{"compound": "Ga₇P₃As₄", "space_group": "Imm2", "system": "P_As (q = 0) defect (site 1 of 4), 28 atoms/cell", "method": "LDA", "calculated width of the largest electronic gap close to EF [eV]": 0.821, "calculated HOMO-LUMO gap [eV]": 0.821}
{"compound": "calcium hexafluorotitanate", "space_group": "C2/m", "method": "BEEF-vdW", "calculated width of the largest electronic gap close to EF [eV]": 4.803, "calculated HOMO-LUMO gap [eV]": 4.803}
{"compound": "Heusler FeCo2Ge", "space_group": "Fm-3m", "system": "Sn substituting for Co, 1 in 16", "method": "r²SCAN", "a [Å]": 5.788, "average bond length at the dopant site (8 nearest neighbors) [Å]": 2.652, "ΔV/V (per-atom volumes) [%]": 4.491}
{"compound": "Ba₄Cu₃O₆Se", "space_group": "Im3̄m", "system": "Se_Cu (q = 0) defect, 28 atoms/cell", "method": "r²SCAN", "density of electronic states g(E) within roughly 0.4 eV on either side of the Fermi level [states/eV per atom]": 0.179}
{"compound": "Ga₃AlP₃Sb", "space_group": "Amm2", "system": "Sn_Al defect, 1 of 4 replaced", "method": "MS0", "remark": "doubtful: it includes the strain energy of another functional's geometry", "energy of substitution [eV]": 2.09}
{"compound": "FeNi₅", "space_group": "Cmmm", "system": "(010) surface plane, 20.8 Å slab", "method": "r²SCAN", "density of electronic states g(E) within roughly 0.2 eV on either side of the Fermi level [states/eV per atom]": 0.749, "DOS spin polarization near EF [%]": -62.15, "maximum atom-resolved spin moment [μ_B]": 3.081}
{"compound": "Ba₂UCoO₆", "space_group": "Fm3̄m", "method": "PBEsol", "heat of formation [eV per atom]": -2.67}
{"compound": "vanadium", "space_group": "Pm3̄n", "system": "(001) surface plane, 6.5 Å slab", "method": "LDA", "calculated bandgap [eV]": 0.00, "experiment": "bulk V (phase not stated): band gap = 0 eV (metallic, no gap)"}
{"compound": "Co₂HfSi₂", "space_group": "I4/mmm", "system": "Ca_Hf defect, 1 of 5 replaced", "method": "AM05", "remark": "doubtful: it includes the strain energy of another functional's geometry", "energy of substitution [eV]": 1.22}
{"compound": "BaPtPd2Ga4", "space_group": "R-3m", "system": "In substituting for Ga (13-fold site), 1 in 16", "method": "r²SCAN", "density of electronic states g(E) within roughly 0.4 eV on either side of the Fermi level [states/eV per atom]": 0.355}
{"compound": "Cu₂HfAs₂", "space_group": "P3̄m1", "method": "HSE06", "density of electronic states g(E) within roughly 0.4 eV on either side of the Fermi level [states/eV per atom]": 0.118}
{"compound": "CaSc₂Cu₉", "space_group": "C2/m", "system": "V_Sc (q = 0) defect, 36 atoms/cell", "method": "HSEsol", "remark": "doubtful: the k-mesh, or the interpolation on it, may be too coarse", "density of electronic states g(E) within roughly 0.4 eV on either side of the Fermi level [states/eV per atom]": 0.432}
{"compound": "LaNiRhSn₂", "space_group": "P4/nmm", "system": "(100) surface plane, 4.4 Å slab", "method": "HSE06", "remark": "doubtful", "density of electronic states g(E) within roughly 0.2 eV on either side of the Fermi level [states/eV per atom]": 0.702}
{"compound": "Ta₄PtNi", "space_group": "P4/mcc", "system": "(101) surface plane, 3.9 Å slab", "method": "r²SCAN", "calculated bandgap [eV]": 0.00}
{"compound": "Ag2CuPO4", "space_group": "P1", "system": "neutral Ag vacancy (5-fold site), 32-atom cell, from the pure elements", "method": "TM", "remark": "doubtful: it includes the strain energy of another functional's geometry", "ΔEf [eV]": 0.25}
{"compound": "Nb₅Cu₄Si₄", "space_group": "I4/m", "system": "Pd_Cu defect, 1 of 12 replaced", "method": "HSE06", "energy of substitution [eV]": -0.66}
{"compound": "LaPd₄Al", "space_group": "Cmmm", "system": "V_La (q = 0) defect, 36 atoms/cell", "method": "r²SCAN", "mean outward relaxation of the nearest neighbours around the defect [Å]": -0.012, "maximum host-atom displacement [Å]": 0.097}
{"compound": "SiAsS", "system": "neutral Si vacancy in a sheet, 36-atom cell, from the pure elements", "method": "PBEsol", "ΔEf [eV]": 3.54}
{"compound": "mcbirneyite (copper(II) orthovanadate)", "system": "Br_O defect (site 2 of 4), 1 of 16 replaced", "method": "r²SCAN", "cell spin magnetic moment [μ_B]": 5, "maximum atom-resolved spin moment [μ_B]": 0.670}
{"compound": "cadmium hafnate", "space_group": "R3̄", "method": "r²SCAN", "median photon energy hν for optical transitions [eV]": 8.881}
{"compound": "ordered Rb₀.₈K₀.₂H", "space_group": "R3̄m", "method": "HSE06", "heat of formation [eV per atom]": -0.19}
{"compound": "MgZr₂Mo", "space_group": "P4/mmm", "system": "(110) surface plane, 7.2 Å slab", "method": "HSE12s", "electron work function [eV]": 4.05}
{"compound": "Sr4Hf3TiO11", "space_group": "Pm", "method": "HSE06", "remark": "doubtful: it includes the strain energy of another functional's geometry", "heat of formation [eV per atom]": -3.24}
{"compound": "Fe₅AgPt₃Ni", "space_group": "Pmm2", "method": "PET-OMat-S (machine-learned potential)", "atomic volume [Å³ per atom]": 13.1}